Crystal	Space group	System	Theory	Cleaving energy [J m⁻²]
GeSb2Te4	R3m	sheet, 2 layers	rVV10	0.50
InGaSSe	R3m	sheet, 1 layer	PBE+D3(BJ)	0.29
BiS$_3$Sb	R3m, #160	ultrathin sheet, 2L	PET-OMat-S+D3(BJ) (machine-learned potential)	0.32
S$_2$Se$_4$Sn$_3$	P$\bar{1}$, #2	ultrathin sheet, 2L	r²SCAN+D3(BJ)	0.30
CdI2-type Se$_2$Sn	-	ultrathin sheet, 2L	PBE+D3(BJ)	0.37
Hf$_2$S$_6$Zr	C2/m, #12	ultrathin sheet, 2L	PBE+D3(BJ)	0.42
orthorhombic GeS	-	ultrathin sheet, 4L	rev-vdW-DF2	0.52
2H-S$_2$V	-	ultrathin sheet, 4L	PBE+D3(BJ)	0.58
β-PbO	Pbcm	sheet, 3 layers	r²SCAN+D3(BJ)	0.36
MnS$_2$	P$\bar{1}$, #2	ultrathin sheet, 1L	r²SCAN+D3(BJ)	0.40
rhombohedral Bi$_2$Se$_3$	R$\bar{3}$m, #166	ultrathin sheet, 1L	PBE+D3(BJ)	0.41
In$_2$Te$_3$	R$\bar{3}$m, #166	ultrathin sheet, 3L	PBE+D3(BJ)	0.56